Calculated properties

- HgNO3I (space group Pnma), two-dimensional (2D) nanosheet, 2 ML: HSE06+D3 electron affinity (EA) 3.88 eV
- Pb4S2SeTe (space group C2/m), (100) facet, film thickness 21.1 Å: HSE06@PBE electron affinity (EA) 4.32 eV